Simulation summary

When Tc substituting for Sn (Tc_Sn) in cassiterite (SnO2) (charge +2, spin 1/2, about D2h symmetry, nucleus: Sn with 6 O at 2.04 to 2.14 Å, 3.21 Å from the atom with the most spin, mean of 2 alike) is calculated with HSE06, the integrated spin magnetization in the atom's Voronoi volume is 0.017 electrons, the l = 0 projected spin population in the atom's PAW sphere is 0.013 electrons, the atomic p spin population ρ_p (PAW sphere) is 0.010 electrons, the d contribution to the site's PAW-sphere spin magnetisation is 0.004 electrons and the f-electron spin density integrated over the atomic PAW sphere is 0.001 electrons.
We ran r2SCAN on HSE06 geometries on interstitial O next to Ti substituting for Zr (O_i–Ti_Zr) in monoclinic ZrO2 (charge +1, spin 1/2, about C1 symmetry, nucleus: O with 2 Zr at 2.06 to 2.08 Å and 1 Ti at 2.10 Å, 3.2 Å from the atom with the most spin) and found that its integrated spin magnetization in the atom's Voronoi volume is 0.019 electrons.
We ran DD-PBE0 on HSE06 geometries on O on the N site next to N on the O site (O_N–N_O) in Si2N2O [#36] (charge -1, spin 1/2, about C1 symmetry, nucleus: Si with 1 O at 1.61 Å and 2 N at 1.75 Å, with the most spin) (remark: this charge is never the stable one) and found that its integrated spin magnetization in the atom's Voronoi volume is 0.627 electrons.
We ran DD-PBE0 on HSE06 geometries on O on As's site next to Si on As's site in zinc-blende GaAs [F-43m] (charge -1, spin 1/2, about C1 symmetry, nucleus: Ga with 4 As at 2.45 to 2.46 Å, 4.05 Å from the atom with the most spin, the higher in isotropic coupling's size of 2 such) (remark: this charge is never the stable one) and found that its integrated spin magnetization in the atom's Voronoi volume is 0.026 electrons.